Within DFT (r2SCAN), the 18 O atoms (those within 4 Å of the defect) at an O vacancy with one H 3.4 Å away (charge -1; as H on metal; the missing O was bonded to 3 In and 1 Zn; the metals nearest to the vacant site are In at 1.7 Å, Zn at 2.0 Å, Zn at 2.2 Å, Zn at 2.7 Å and Zn at 3.0 Å) in amorphous indium-zinc oxide (1:3 In:Zn) (remark: not checked against measurements; a learned potential made the glass; it may ionize in a larger cell; metals trap two of the electrons, and in HSE06 such forms are almost never as stable as charge +1; without the cell's charged background, about 0.2 eV higher per unit of positive charge) is found to have a mean initial-state O 1s binding-energy shift (relative to the same atoms without the defect) of 0.03 eV.
The 13 O atoms (those within 4 Å of the defect) at an O vacancy holding one H (charge -1; as H on metal; the missing O was bonded to 1 In, 1 Ga and 2 Zn; nearest metals Ga at 1.8 Å, Zn at 2.1 Å, In at 2.4 Å, Zn at 2.7 Å and Ga at 3.2 Å) in amorphous In-Ga-Zn-O (In:Ga:Zn = 3:2:1) was studied in DFT (r2SCAN) (remark: not checked against measurements; a learned potential made the glass; it may ionize in a larger cell; metals trap two of the electrons, and in HSE06 such forms are almost never as stable as charge +1; without the cell's charged background, about 0.2 eV higher per unit of positive charge), where its mean initial-state O 1s binding-energy shift (relative to the same atoms without the defect) equals 0.08 eV.
Within DFT (r2SCAN), the 11 O atoms (those within 4 Å of the defect) at an O vacancy holding one H (charge +1; as H on metal; the missing O was bonded to 3 Ga and 1 Zn; nearest metals Ga at 1.8 Å, Ga at 2.0 Å, Ga at 2.4 Å, Zn at 2.6 Å and Ga at 3.6 Å) in amorphous In-Ga-Zn-O (In:Ga:Zn = 1:4:1) (remark: not checked against measurements; a learned potential made the glass; without the cell's charged background, about 0.2 eV higher per unit of positive charge) is found to have a mean initial-state O 1s binding-energy shift (relative to the same atoms without the defect) of 0.19 eV.
The 11 non-hydroxyl O atoms (those within 4 Å of the defect) at interstitial H (charge -1; as a hydroxyl; nearest metals Zn at 2.3 Å, Zn at 2.4 Å, Zn at 2.5 Å, In at 2.9 Å and Zn at 2.9 Å) in amorphous In-Ga-Zn oxide (In:Ga:Zn = 5:1:6) was studied in DFT (r2SCAN) (remark: not checked against measurements; a learned potential made the glass; it may ionize in a larger cell; metals trap two of the electrons, and in HSE06 such forms are almost never as stable as charge +1; includes a lasting rearrangement of the glass; without the cell's charged background, about 0.2 eV higher per unit of positive charge), where its mean initial-state O 1s binding-energy shift (relative to the same atoms without the defect) equals -0.13 eV.
The 21 O atoms (those within 4 Å of the defect) at an O vacancy with one H 3.9 Å away (charge -1; as H on metal; the missing O was bonded to 1 Ga and 3 Zn; the metals nearest to the vacant site are Ga at 1.6 Å, Zn at 1.6 Å, Ga at 2.0 Å, Ga at 3.2 Å and Ga at 3.3 Å) in amorphous In-Ga-Zn-O (In:Ga:Zn = 1:3:2) was studied in DFT (r2SCAN) (remark: not checked against measurements; a learned potential made the glass; it may ionize in a larger cell; metals trap two of the electrons, and in HSE06 such forms are almost never as stable as charge +1; without the cell's charged background, about 0.2 eV higher per unit of positive charge), where its mean initial-state O 1s binding-energy shift (relative to the same atoms without the defect) equals -0.10 eV.
The 12 O atoms (those within 4 Å of the defect) at an O vacancy (charge +2; the missing O was bonded to 2 In, 1 Ga and 1 Zn; nearest metals In at 1.9 Å, Ga at 2.0 Å, In at 2.6 Å, In at 2.9 Å and Zn at 3.2 Å) in amorphous In-Ga-Zn oxide (In:Ga:Zn = 3:1:2) was studied in DFT (r2SCAN) (remark: not checked against measurements; a learned potential made the glass; includes a lasting rearrangement of the glass; without the cell's charged background, about 0.2 eV higher per unit of positive charge), where its mean initial-state O 1s binding-energy shift (relative to the same atoms without the defect) equals 0.11 eV.
The 12 non-hydroxyl O atoms (those within 4 Å of the defect) at interstitial H (charge +1; as a hydroxyl; nearest metals Ga at 2.5 Å, Ga at 2.5 Å, Zn at 2.9 Å, In at 3.0 Å and In at 4.0 Å) in amorphous In-Ga-Zn oxide (In:Ga:Zn = 1:2:1) was studied in DFT (r2SCAN) (remark: not checked against measurements; a learned potential made the glass; includes a lasting rearrangement of the glass; without the cell's charged background, about 0.2 eV higher per unit of positive charge), where its mean initial-state O 1s binding-energy shift (relative to the same atoms without the defect) equals 0.10 eV.
The 14 non-hydroxyl O atoms (those within 4 Å of the defect) at interstitial H (charge +1; as a hydroxyl; nearest metals Ga at 2.4 Å, Ga at 2.5 Å, Zn at 2.6 Å, Zn at 2.7 Å and Ga at 2.9 Å) in amorphous In-Ga-Zn-O (In:Ga:Zn = 1:3:6) was studied in DFT (r2SCAN) (remark: not checked against measurements; a learned potential made the glass; without the cell's charged background, about 0.2 eV higher per unit of positive charge), where its mean initial-state O 1s binding-energy shift (relative to the same atoms without the defect) equals 0.21 eV.
Within DFT (r2SCAN), the 12 O atoms (those within 4 Å of the defect) at an O vacancy holding one H (charge +1; as H on metal; the missing O was bonded to 4 Zn; nearest metals Zn at 1.9 Å, Zn at 2.0 Å, Zn at 2.1 Å, Zn at 3.1 Å and Zn at 3.1 Å) in amorphous indium-zinc oxide (1:5 In:Zn) (remark: not checked against measurements; a learned potential made the glass; without the cell's charged background, about 0.2 eV higher per unit of positive charge) is found to have a mean initial-state O 1s binding-energy shift (relative to the same atoms without the defect) of -0.18 eV.
Within DFT (r2SCAN), the 13 non-hydroxyl O atoms (those within 4 Å of the defect) at interstitial H (charge -1; as a hydroxyl; nearest metals Zn at 2.2 Å, In at 2.4 Å, In at 2.6 Å, Zn at 2.7 Å and Zn at 2.8 Å) in amorphous In-Ga-Zn-O (In:Ga:Zn = 2:1:3) (remark: not checked against measurements; a learned potential made the glass; it may ionize in a larger cell; metals trap two of the electrons, and in HSE06 such forms are almost never as stable as charge +1; without the cell's charged background, about 0.2 eV higher per unit of positive charge) is found to have a mean initial-state O 1s binding-energy shift (relative to the same atoms without the defect) of -0.10 eV.
The 15 O atoms (those within 4 Å of the defect) at an O vacancy holding one H (charge -1; as H on metal; the missing O was bonded to 2 In and 2 Zn; nearest metals In at 1.7 Å, In at 2.1 Å, Zn at 2.3 Å, Zn at 2.3 Å and In at 3.2 Å) in amorphous In-Ga-Zn-O (In:Ga:Zn = 4:2:3) was studied in DFT (r2SCAN) (remark: not checked against measurements; a learned potential made the glass; metals trap two of the electrons, and in HSE06 such forms are almost never as stable as charge +1; without the cell's charged background, about 0.2 eV higher per unit of positive charge), where its mean initial-state O 1s binding-energy shift (relative to the same atoms without the defect) equals -0.13 eV.
Within DFT (r2SCAN), the 14 non-hydroxyl O atoms (those within 4 Å of the defect) at interstitial H (charge +1; as a hydroxyl; nearest metals Ga at 2.3 Å, Ga at 2.5 Å, In at 2.5 Å, Ga at 2.6 Å and Ga at 3.0 Å) in amorphous indium-gallium oxide (1:5 In:Ga) (remark: not checked against measurements; a learned potential made the glass; without the cell's charged background, about 0.2 eV higher per unit of positive charge) is found to have a mean initial-state O 1s binding-energy shift (relative to the same atoms without the defect) of 0.04 eV.
The 13 non-hydroxyl O atoms (those within 4 Å of the defect) at interstitial H (charge -1; as a hydroxyl; nearest metals In at 2.6 Å, In at 2.8 Å, In at 2.8 Å, In at 2.8 Å and In at 2.8 Å) in amorphous indium-zinc oxide (5:1 In:Zn) was studied in DFT (r2SCAN) (remark: not checked against measurements; a learned potential made the glass; it may ionize in a larger cell; metals trap two of the electrons, and in HSE06 such forms are almost never as stable as charge +1; includes a lasting rearrangement of the glass; without the cell's charged background, about 0.2 eV higher per unit of positive charge), where its mean initial-state O 1s binding-energy shift (relative to the same atoms without the defect) equals -0.16 eV.
The 12 O atoms (those within 4 Å of the defect) at an O vacancy holding one H (charge -1; as H on metal; the missing O was bonded to 2 Ga and 1 Zn; nearest metals Ga at 1.2 Å, Ga at 1.8 Å, Zn at 2.1 Å, Ga at 3.4 Å and Ga at 3.7 Å) in amorphous Ga-Zn oxide (Ga:Zn = 1:1) was studied in DFT (r2SCAN) (remark: not checked against measurements; a learned potential made the glass; metals trap two of the electrons; without the cell's charged background, about 0.2 eV higher per unit of positive charge), where its mean initial-state O 1s binding-energy shift (relative to the same atoms without the defect) equals -0.08 eV.
Within DFT (r2SCAN), the 12 O atoms (those within 4 Å of the defect) at interstitial H (charge -1; as H on metal; nearest metals In at 1.7 Å, In at 3.1 Å, In at 3.1 Å, In at 3.2 Å and In at 3.5 Å) in amorphous In<sub>2</sub>O<sub>3</sub> (a-In<sub>2</sub>O<sub>3</sub>) (remark: not checked against measurements; a learned potential made the glass; usually not the lowest form at this charge; includes a lasting rearrangement of the glass; without the cell's charged background, about 0.2 eV higher per unit of positive charge) is found to have a mean initial-state O 1s binding-energy shift (relative to the same atoms without the defect) of -0.02 eV.
The 16 non-hydroxyl O atoms (those within 4 Å of the defect) at two interstitial H from a split H2 (charge 0; as one H on metal and a hydroxyl; the metals nearest to either H are Zn at 1.6 Å, Ga at 2.4 Å, Zn at 2.5 Å, Ga at 2.6 Å and Zn at 2.7 Å) in InGaZnO<sub>4</sub> in a low-density amorphous state at 5.53 g/cm³ was studied in DFT (r2SCAN) (remark: not checked against measurements; a learned potential made the glass), where its mean initial-state O 1s binding-energy shift (relative to the same atoms without the defect) equals -0.03 eV.
The 9 non-hydroxyl O atoms (those within 4 Å of the defect) at interstitial H (charge -1; as a hydroxyl; nearest metals Zn at 2.4 Å, Zn at 2.5 Å, Zn at 2.6 Å, Zn at 2.7 Å and In at 2.8 Å) in amorphous In-Ga-Zn-O (In:Ga:Zn = 1:1:2) was studied in DFT (r2SCAN) (remark: not checked against measurements; a learned potential made the glass; it may ionize in a larger cell; metals trap two of the electrons, and in HSE06 such forms are almost never as stable as charge +1; without the cell's charged background, about 0.2 eV higher per unit of positive charge), where its mean initial-state O 1s binding-energy shift (relative to the same atoms without the defect) equals -0.05 eV.
Within DFT (r2SCAN), the 108 O atoms in amorphous indium-gallium oxide (1:2 In:Ga) (defect-free, quenched sample 6) (remark: not checked against measurements; a learned potential made the glass) is found to have a mean initial-state O 1s binding-energy shift (of the 18 bonded to 3 Ga, relative to the mean of all) of 0.22 eV, a mean initial-state O 1s binding-energy shift (of the 18 bonded to 2 In and 1 Ga, relative to the mean of all) of -0.22 eV, a mean initial-state O 1s binding-energy shift (of the 12 bonded to 2 In and 2 Ga, relative to the mean of all) of 0.12 eV, a mean initial-state O 1s binding-energy shift (of the 3 bonded to 3 In, relative to the mean of all) of -0.18 eV, a mean initial-state O 1s binding-energy shift (of the 3 bonded to 3 In and 1 Ga, relative to the mean of all) of 0.10 eV and a mean initial-state O 1s binding-energy shift (of the 45 bonded to 1 In and 2 Ga, relative to the mean of all) of -0.03 eV.
The 12 O atoms (those within 4 Å of the defect) at interstitial H (charge -1; as H on metal; nearest metals Ga at 1.6 Å, In at 2.0 Å, Ga at 2.7 Å, In at 2.7 Å and Ga at 3.3 Å) in amorphous indium-gallium oxide (1:1 In:Ga) was studied in DFT (r2SCAN) (remark: not checked against measurements; a learned potential made the glass; usually not the lowest form at this charge; without the cell's charged background, about 0.2 eV higher per unit of positive charge), where its mean initial-state O 1s binding-energy shift (relative to the same atoms without the defect) equals -0.07 eV.
The 11 O atoms (those within 4 Å of the defect) at interstitial H (charge -1; as H on metal; nearest metals Zn at 1.6 Å, Zn at 2.0 Å, Zn at 2.4 Å, Ga at 2.5 Å and Ga at 2.9 Å) in amorphous gallium-zinc oxide (1:2 Ga:Zn) was studied in DFT (r2SCAN) (remark: not checked against measurements; a learned potential made the glass; usually not the lowest form at this charge; includes a lasting rearrangement of the glass; without the cell's charged background, about 0.2 eV higher per unit of positive charge), where its mean initial-state O 1s binding-energy shift (relative to the same atoms without the defect) equals -0.10 eV.
The 13 O atoms (those within 4 Å of the defect) at an O vacancy holding one H (charge +1; as H on metal; the missing O was bonded to 4 Zn; nearest metals Zn at 1.9 Å, Zn at 1.9 Å, Zn at 2.4 Å, Zn at 3.1 Å and Zn at 3.2 Å) in amorphous indium-zinc oxide (1:2 In:Zn) was studied in DFT (r2SCAN) (remark: not checked against measurements; a learned potential made the glass; without the cell's charged background, about 0.2 eV higher per unit of positive charge), where its mean initial-state O 1s binding-energy shift (relative to the same atoms without the defect) equals 0.06 eV.